{"formula": "NbNiGe (010)", "sg": "Pnma, orthorhombic", "case": "7.5 Å thick", "xc": "r²SCAN+rVV10", "surface formation energy [J/m^2]": 2.7}
{"formula": "BaAg2In2", "sg": "Cmme, orthorhombic", "case": "Zr(Ba), site fraction 1/6", "xc": "HSE12s", "near-Fermi-level density of states (DOS, window half-width ≈ 0.4 eV) [states/eV per atom]": 0.544}
{"formula": "Hf4AlC2Se", "sg": "P-6m2, hexagonal", "case": "S(Se), site fraction 1/4", "xc": "OFR2", "remark": "doubtful: it includes the strain energy of another functional's geometry", "substitutional energy [eV]": -0.7}
{"formula": "ordered Hf0.6Zr0.4S1.6Te0.4", "sg": "P-3m1, trigonal", "case": "Cl(S) (site 1 of 4), site fraction 1/32", "xc": "r²SCAN+D3(BJ)", "near-Fermi-level density of states (DOS, window half-width ≈ 0.4 eV) [states/eV per atom]": 0.229}